Simulation summary

crystal; symmetry; case; functional; ΔE_f [eV/atom]
YPd0.762Ni0.238Al; P-62m; random alloy; r2SCAN; -0.83